First-principles data

rhombohedral barium titanate, +1.5% uniaxial strain parallel to [11-20] / HSE06 / calculated lowest direct bandgap 4.291 eV [measured: unstrained BaTiO3 (P4mm): smallest direct gap 3.05 eV (298 K, optical absorption)]
CsMgRhCl6 (space group P312) / PBEsol / arithmetic mean of the Voigt and Reuss shear moduli 8.54 GPa / Young's modulus (Voigt–Reuss–Hill average) 22.38 GPa / elastic constant C11 38.14 GPa / elastic constant C12 14.97 GPa / elastic constant C13 11.94 GPa